BEEF-vdW gives tetragonal Y₄HfN₅ (I4/m) a DOS near E_F (about ±0.2 eV) of 0.144 states/eV per atom. AM05 gives tetragonal LiSc₂Ni (P4/mmm) (on the lattice of MgSc2Ni) a DOS near E_F (about ±0.2 eV) of 0.913 states/eV per atom and an average electron speed at the Fermi level of 2.811 10⁵ m/s. r2SCAN+rVV10 gives ZrSnSe4 (P2/m) (on the lattice of ZrTiSe4) a DOS near E_F (about ±0.2 eV) of 0.157 states/eV per atom. HISS gives tetragonal OsPt₆Ni (P4/mmm) a DOS near E_F (about ±0.2 eV) of 0.362 states/eV per atom, an electron spin polarization in an energy window around E_F of -10.21 % and a maximum spin magnetic moment on a single atom of 2.389 Bohr magnetons. DFT (PBEsol) gives tetragonal Ca₂NiAu₃Ga₄ (P4̄m2) a DOS near E_F (about ±0.2 eV) of 0.465 states/eV per atom. WC gives triclinic Ni₅S (P1̄) (on the lattice of Pd5S) (remark: doubtful: the cells may differ in a second way, such as a distortion that only some of them made, so their differences needn't come from the stated change) a DOS near E_F (about ±0.2 eV) of 1.870 states/eV per atom, an electron spin polarization in an energy window around E_F of -54.86 % and a maximum spin magnetic moment on a single atom of 0.553 Bohr magnetons. rSCAN gives hexagonal CoNi₃Si₂ (P6̄m2) a DOS near E_F (about ±0.2 eV) of 0.613 states/eV per atom. r2SCAN+SOC gives monoclinic CaLaY₂Te₄ (P2/m) (+1.6% uniaxial strain along [001], other dimensions held) a DOS near E_F (about ±0.2 eV) of 0.537 states/eV per atom. r2SCAN meta-GGA predicts that trigonal TiSi₃VC₅ (P3m1) has a DOS near E_F (about ±0.2 eV) of 0.312 states/eV per atom. r2SCAN+rVV10 predicts that tetragonal IrO₂ (iridium dioxide) (P4₂/mnm) (+6.75% shear strain between [110] and [001]) has a DOS near E_F (about ±0.2 eV) of 0.473 states/eV per atom, an E_strained − E_unstrained of 17.34 meV per atom and a shear component of the stress tensor of 7.798 GPa. HSE06 hybrid DFT predicts that cubic Pt₇Ni (Fm3̄m) (-3% uniaxial strain along [111]) has a DOS near E_F (about ±0.2 eV) of 0.587 states/eV per atom, an electron spin polarization in an energy window around E_F of -3.25 % and a maximum spin magnetic moment on a single atom of 1.522 Bohr magnetons. rev-vdW-DF2 predicts that rhombohedral Ga₃Se₄ (R3̄m) has a DOS near E_F (about ±0.2 eV) of 0.181 states/eV per atom. LAK predicts that hexagonal CaAu₂ (P6/mmm) has a DOS near E_F (about ±0.2 eV) of 0.283 states/eV per atom. r2SCAN meta-GGA gives orthorhombic SbS₃ (Cmcm) a DOS near E_F (about ±0.2 eV) of 0.523 states/eV per atom. DFT (PBEsol) predicts that tetragonal FeNi₂Pd₂Cu₃ (P4mm) has a DOS near E_F (about ±0.2 eV) of 0.479 states/eV per atom, an electron spin polarization in an energy window around E_F of -17.44 % and a maximum spin magnetic moment on a single atom of 2.983 Bohr magnetons. MS1 predicts that tetragonal YMnCuAs₂ (I4̄m2) (on the lattice of YMnCuP2) has a DOS near E_F (about ±0.2 eV) of 0.321 states/eV per atom, an electron spin polarization in an energy window around E_F of -21.13 % and a maximum spin magnetic moment on a single atom of 1.796 Bohr magnetons.